First-principles data

With r2SCAN+U, we obtain for MoZnKF$_{6}$ (No. 74) an electron mass (along a) of 0.57 m_e, an electron mass (along c) of 0.60 m_e and an electron mass (along b) of 0.65 m_e.